Computed values

Compound, Symmetry, Case, Theory, Result
NiAlGe, #216, -, HSE06 hybrid DFT, density of states within about 0.4 eV of the Fermi level 0.270 states/eV per atom
Sr4PdAu7Sn2Ge6, #121, -, DFT (PBEsol), density of states within about 0.4 eV of the Fermi level 0.423 states/eV per atom; energy of mixing from Sr2Pd4SnGe3 and Sr2Au4SnGe3 in the P-4m2 structure -0.627 meV/atom
CdI2-type titanium ditelluride, -, -, LDA (VWN), density of states within about 0.4 eV of the Fermi level 0.555 states/eV per atom
Co5Pd3, #139, "neutral vacancy on the Co sublattice (VCo) (next to 8 Co and 4 Pd), 32-atom cell", r2SCAN meta-GGA, density of states within about 0.4 eV of the Fermi level 0.836 states/eV per atom; spin polarisation near the Fermi level -68.59 %; net spin moment of the cell 42.35 μB; largest spin moment on one atom 2.186 μB
NbW2S4Te2, #1, "neutral antisite W on the Te sublattice (WTe) (site 1 of 2), 36-atom cell", r2SCAN meta-GGA, density of states within about 0.4 eV of the Fermi level 0.266 states/eV per atom
RuCoGaSi, #216, "neutral antisite Ru on the Co sublattice (RuCo), 32-atom cell", DFT (PBEsol), density of states within about 0.4 eV of the Fermi level 0.371 states/eV per atom
theta-Al2Cu, I4/mcm, "Nb substituting for Cu, 12.5% Nb", DFT (PBEsol), density of states within about 0.4 eV of the Fermi level 0.392 states/eV per atom
La6NiSn2, #225, -, r2SCAN meta-GGA, density of states within about 0.4 eV of the Fermi level 1.000 states/eV per atom